Simulation summary

crystal & symmetry & case & functional & remark & result \\
\hline
V3C & Pmmn, #59 & - & r²SCAN+rVV10 & doubtful: it includes the strain energy of another functional's geometry & energy relative to the Cmcm structure 37.87 meV/atom \\
CoAg7 & Fm-3m, #225 & - & DFT-r2SCAN & not the ground state & volume 16.7 Å³ per atom \\
VFeAs2 & Pmc2_1, #26 & spin-parallel state & DFT (LDA) & - & net magnetic moment 0.24 μB per atom \\
InAl2B2BiSb4 & Imm2, #44 & - & optPBE-vdW & doubtful: it includes the strain energy of another functional's geometry & formation energy 0.23 eV per atom \\